Cs2PtH6 (Fm-3m); the RPA on formation and cohesion (on PBE's orbitals); formation energy in the random phase approximation -0.40 eV atom⁻¹